Simulation summary

r2SCAN meta-GGA predicts that the (001) surface of Hf10MnSb5 [I422] has an E_surf of 1.55 J/m2. r2SCAN meta-GGA predicts that the (312) face of Mn5PdPt4 [P4/m, tetragonal] has an E_surf of 2.00 J/m2. r2SCAN meta-GGA predicts that the (011) face of KBe5Al4B11O28 [P2, monoclinic] has an E_surf of 1.46 J/m2. r2SCAN meta-GGA gives the (0001) surface of Ba2Sr2MnFeTaWO12 [R3] (remark: may be polar) an E_surf of 1.12 J/m2.